When Nb2Ni2Zn3 in C2/m (+1% [010] uniaxial strain) is calculated with r²SCAN, the maximum first-shell Ni–neighbour separation r_max is 2.808 angstrom and the average strain perpendicular to the loading direction is -0.385 %. When Ni8CuRhAl10 in I4/mmm is calculated with r²SCAN, the lattice parameter along the a axis is 4.062 angstrom, the c is 29.10 angstrom, the ρ is 6.265 g cm⁻³, the average nearest-neighbor distance is 2.483 angstrom, the shortest Ni nearest-neighbour distance is 2.469 angstrom and the maximum first-shell Ni–neighbour separation r_max is 2.493 angstrom. We ran r²SCAN on Nb3Co4Ge4 in Immm and found that its average volume per atom is 13.8 A^3/atom. We ran HSE06 on Sn4Si7C in P3m1 and found that its average volume per atom is 23.1 A^3/atom.